First-principles data

Task: estimate the DFT (r2SCAN) result for the recoil ejection of SiF from the surface of reconstructed F-terminated a-SiO$_2$ surface (whole SiF group kicked along the outward surface normal, 3 Si–O bonds to the surface, group's Si atom 1.22 Å below the topmost atom, 1.45 nm² cell, 0 K) (remark: a learned potential made the glass).
Answer: average Si-O bond length to the surface before the kick 1.61 angstrom, intragroup Si-F bond length before the kick 1.57 angstrom, total QTAIM charge of the group prior to recoil 2.42 e, net Bader charge of the kicked silicon atom prior to recoil 3.25 e and average Bader charge on the bonded O neighbours prior to recoil -1.61 e